Simulation summary

CaAgBi (space group P6_3/mmc, hexagonal); r²SCAN; incompressibility 44 GPa
Ag2PdO4 (space group P4_2/mmc, tetragonal), spin polarisation off; GGA-PBE; incompressibility 132 GPa
RbLaNb2O7 (space group P4/mmm, tetragonal); r²SCAN; incompressibility 84 GPa
CrHf2CN2 (space group C2/m, monoclinic); r²SCAN; incompressibility 251 GPa
Nd3CoNi2Ga3 (space group P-62m, hexagonal); GGA-PBE; incompressibility 82 GPa
ThPt3B (space group P4mm, tetragonal); r²SCAN; incompressibility 201 GPa
lautite (CuAsS) (space group Pnma, orthorhombic); r²SCAN; incompressibility 76 GPa
Mg2VB6 (space group P6/mmm, hexagonal); GGA-PBE; incompressibility 186 GPa
Ta3Mo2Ru3B2 (space group Amm2, orthorhombic); r²SCAN; incompressibility 279 GPa
niobium subnitride (space group Pnnm, orthorhombic), spin polarisation off; r²SCAN; incompressibility 264 GPa
VMo9 (space group P4/m); r²SCAN; incompressibility 266 GPa
DyCoB2 (space group Pnma, orthorhombic); GGA-PBE; incompressibility 165 GPa
Sc2TiNi3Si3 (space group Amm2, orthorhombic); GGA-PBE; incompressibility 145 GPa
Sc2ClF5 (space group Cmmm, orthorhombic); r2SCAN+rVV10; incompressibility 49 GPa
NiAs-type IrSn; r²SCAN; incompressibility 173 GPa
AlB3O6 (space group P21/c); r2SCAN+rVV10; incompressibility 77 GPa
VMo2C3 (space group P6_3/mmc, hexagonal); GGA-PBE; incompressibility 327 GPa
TlSnSbSe3 (space group P-1); r2SCAN+rVV10; incompressibility 27 GPa
lutetium orthoniobate (space group I4_1/amd, tetragonal); r²SCAN; incompressibility 146 GPa
strontium tetraborate (space group Fmm2, orthorhombic); r²SCAN; incompressibility 164 GPa
NiTa2N2 (space group I4/mmm, tetragonal); r²SCAN; incompressibility 303 GPa
ZrCu2Zn (space group Fm-3m, cubic); GGA-PBE; incompressibility 124 GPa
Lu3BC (space group Pm-3m, cubic); r²SCAN; incompressibility 99 GPa
CaAu3Ge (space group P4/nmm); r²SCAN; incompressibility 87 GPa
LaZn2Al2 (space group I4/mmm); GGA-PBE; incompressibility 74 GPa
DyRu2Si2 (space group I4/mmm); GGA-PBE; incompressibility 153 GPa
half-Heusler titanium cobalt antimonide; r²SCAN; incompressibility 154 GPa
TiP-type HfAs (space group P6_3/mmc, hexagonal); r²SCAN; incompressibility 135 GPa
V3Mn3B2C (space group P-62m, hexagonal); GGA-PBE; incompressibility 297 GPa
Li5Be4N3 (space group R-3m, rhombohedral); r²SCAN; incompressibility 61 GPa
YThPSe3 (space group P2_1/m, monoclinic); r2SCAN+rVV10; incompressibility 83 GPa
YRhGa (space group Pnma, orthorhombic); GGA-PBE; incompressibility 109 GPa